## monoclinic ZrO2 (space group #14), silicon–lanthanum complex (Si_Zr–La_Zr), charge -1, C1 symmetry, atom: the defect's Si, with 4 O as neighbours
r2SCAN results
on-site force constant along the stiffest axis (all other atoms fixed): 42.0 eV/Å²
on-site force constant along the intermediate principal axis (all other atoms fixed): 40.3 eV/Å²
minimum principal value of the onsite force-constant tensor Φ_ii (all other atoms clamped): 32.2 eV/Å²